Simulation summary

Within ωB97M-V//ωB97X-D3(BJ), gaseous Zn(iBu) (name: isobutylzinc) is found to have a Zn 4s character of the vertically ionized orbital of 47 %, a C 2p character of the vertically ionized orbital of 30 %, a C 2s character of the vertically ionized orbital of 5 %, a fraction of the vertically ionized orbital outside the occupied free-atom shells of 13 % and an RMS radius of the orbital vacated by vertical ionization of 2.0 Å.
gaseous Zn(SiMe3) (name: (trimethylsilyl)zinc) was studied in ωB97M-V//ωB97X-D3(BJ), where its Zn 4s character of the vertically ionized orbital equals 33 %, its Si 3p character of the vertically ionized orbital equals 29 %, its Si 3s character of the vertically ionized orbital equals 10 %, its H 1s character of the vertically ionized orbital equals 5 %, its fraction of the vertically ionized orbital outside the occupied free-atom shells equals 19 % and its RMS radius of the orbital vacated by vertical ionization equals 2.2 Å.
gaseous Zn(Me-amd) (name: (N,N'-dimethylacetamidinato)zinc) was studied in ωB97M-V//ωB97X-D3(BJ), where its Zn 4s character of the vertically ionized orbital equals 61 %, its N 2p character of the vertically ionized orbital equals 17 %, its N 2s character of the vertically ionized orbital equals 5 %, its fraction of the vertically ionized orbital outside the occupied free-atom shells equals 14 % and its RMS radius of the orbital vacated by vertical ionization equals 1.9 Å.